Simulation summary

We ran r2SCAN+rVV10 on Pt(MeCp)Me3 adsorbed on a free monolayer of MoS2 (coverage 0.72 per nm², intact) (remark: not checked against measurements) and found that its adsorption energy (negative if bound) is -0.56 eV.
We ran LAK on r2SCAN geometries on an In atom (bonded to 6 O; to 7 O without the defect; 3.04 Å from the defect) at interstitial H (charge -1; as H on metal; nearest metals In at 2.0 Å, In at 2.0 Å, In at 2.8 Å, In at 2.9 Å and In at 3.0 Å) in amorphous multicomponent oxide with In, Ga and Zn cations in a mole ratio of 3:1:1 (remark: such values missed their lab check, which had only other elements; a learned potential made the glass; usually not the lowest form at this charge; includes a lasting rearrangement of the glass) and found that its QCC C_Q for In-115 is 142 MHz.